Simulation summary

With optB88-vdW//rev-vdW-DF2, we obtain for the reaction RuCl4* + H* → RuCl3* + HCl* on Ru/Si-terminated CsCl-type RuSi(110) (remark: the same calculation in rev-vdW-DF2 missed its lab check; only an estimate, as no saddle converged) an activation barrier from the separately adsorbed reactants of 1.04 eV.
With optB88-vdW//rev-vdW-DF2, we obtain for the reaction Al(C2H5)3Cl* + RuCl(CO)3* → Al(C2H5)2Cl* + Ru(C2H5)Cl(CO)3* on Al-terminated RuAl(100) (remark: the same calculation in rev-vdW-DF2 missed its lab check; a pose with a barely broken bond is lower; the barrier may be too low, as DFT didn't follow the whole path; the barrier may be far too high, as the path may not begin at the reactant's lowest pose; an earlier saddle may be higher) an activation barrier from the separately adsorbed reactants of 2.19 eV.
Calculations on the CH2NCH* + O* → CH2NC* + OH* step on the (111) surface of Cu with RPBE//rev-vdW-DF2 yield an activation barrier from the separately adsorbed reactants of 0.68 eV.
Calculations on adsorbed H2O + adsorbed Cl → adsorbed HCl + adsorbed OH on Al-terminated Al3Ta(110) with optB88-vdW//rev-vdW-DF2 (remark: the same calculation in rev-vdW-DF2 missed its lab check; a lower minimum lies just before the saddle) yield an activation barrier from the separately adsorbed reactants of 0.45 eV.
With r2SCAN+rVV10//rev-vdW-DF2, we obtain for the CH3C(C)C(CH2)CH3* + O* → CH3C(CH2)C(C)CH2* + OH* step on the (10-15) surface of Ru (remark: the same calculation in rev-vdW-DF2 missed its lab check) an activation barrier from the separately adsorbed reactants of 1.48 eV.
Calculations on NbCl_ads + H_ads -> Nb_ads + HCl_ads on NbSi2(10-12) (Si-terminated) with r2SCAN+rVV10//rev-vdW-DF2 (remark: the same calculation in rev-vdW-DF2 missed its lab check) yield an activation barrier from the separately adsorbed reactants of 3.02 eV.
Calculations on the reaction MoCp2Cl2* + Al(CH3)2* → MoCp2Cl* + Al(CH3)2Cl* on Mo(110) with rev-vdW-DF2 (remark: this method missed its lab check; only an estimate, as no saddle converged) yield an activation barrier from the separately adsorbed reactants of 1.09 eV.
With RPBE//rev-vdW-DF2, we obtain for the reaction IrCl3* + BH2* → IrCl2* + BH2Cl* on Ir(111) (remark: only an estimate, as no saddle converged; further bonds break past the saddle) an activation barrier from the separately adsorbed reactants of 0.72 eV.
With optB88-vdW//rev-vdW-DF2, we obtain for the CH3NCH2* + O* → CH3NCH* + OH* step on the (110) surface of W (remark: the same calculation in rev-vdW-DF2 missed its lab check) an activation barrier from the separately adsorbed reactants of 1.61 eV.
Calculations on the surface reaction NH* + O* → OH* + N* on the Al/Rh-terminated RhAl(110) surface with RPBE//rev-vdW-DF2 yield an activation barrier from the separately adsorbed reactants of 2.07 eV.
With r2SCAN+rVV10//rev-vdW-DF2, we obtain for the reaction RhCl(CO)2* + Al* → Rh(CO)2* + AlCl* on Rh(211) (remark: the same calculation in rev-vdW-DF2 missed its lab check; a lower path, on which other bonds change too, may exist; the slab's lower magnetic state isn't used) an activation barrier from the separately adsorbed reactants of 0.38 eV.
Calculations on the reaction Ti(CH3CH(CH3)O)2(NH)* + H* → Ti(CH3CH(CH3)O)(NH)* + CH3CH(CH3)OH* on N/Ti-terminated TiN(100) with RPBE//rev-vdW-DF2 (remark: the saddle is only one stage's, and another may be higher; DFT didn't follow the whole path) yield an activation barrier from the separately adsorbed reactants of 1.48 eV.
Calculations on the CH3N(CH)CHCN(CH2)CH3* + O* → CH3N(C)CHCN(CH2)CH3* + OH* step on the (0001) surface of Co with r2SCAN+rVV10//rev-vdW-DF2 (remark: the same calculation in rev-vdW-DF2 missed its lab check; its magnetic state may differ from rev-vdW-DF2's; close to its periodic image, so may depend on the cell's size) yield an activation barrier from the separately adsorbed reactants of 1.26 eV.
Calculations on Si3H8* + Br* → SiH3SiH2SiH2* + HBr* on Si-terminated tetragonal MoSi2(112) with optB88-vdW//rev-vdW-DF2 (remark: the same calculation in rev-vdW-DF2 missed its lab check) yield an activation barrier from the separately adsorbed reactants of 1.36 eV.
Calculations on the reaction dmap* + O* → CH3N(CH2)CH2CH(CH3)O* + OH* on Ni(111) (dmap: 1-dimethylamino-2-propoxide) with RPBE//rev-vdW-DF2 yield an activation barrier from the separately adsorbed reactants of 1.68 eV.
Calculations on AlCl3* + CoCl2* -> AlCl4* + CoCl* on Al/Co-terminated CoAl (110) with optB88-vdW//rev-vdW-DF2 (remark: the same calculation in rev-vdW-DF2 missed its lab check; only an estimate, as no saddle converged) yield an activation barrier from the separately adsorbed reactants of 1.10 eV.
Calculations on the reaction HCl* + O* → OH* + Cl* on Al/Ni-terminated NiAl(110) with optB88-vdW//rev-vdW-DF2 (remark: the same calculation in rev-vdW-DF2 missed its lab check; a lower minimum lies just before the saddle; the top lies below the separated reactants or products) yield an activation barrier from the separately adsorbed reactants of -0.05 eV.
With RPBE//rev-vdW-DF2, we obtain for the surface reaction Al(C2H5)3Cl(ads) + TiCl3(ads) → Al(C2H5)2Cl(ads) + Ti(C2H5)Cl3(ads) on Al-terminated Al3Ti(110) an activation barrier from the separately adsorbed reactants of 0.76 eV.
With rev-vdW-DF2, we obtain for the formation of TaF* and HF* from TaF2* and H* on the nitrogen-terminated (10-11) facet of ε-TaN (remark: this method missed its lab check; freeing the products takes more than this barrier; only an estimate, as no saddle converged; a reactant or product has no intact minimum) an activation barrier from the separately adsorbed reactants of 2.81 eV.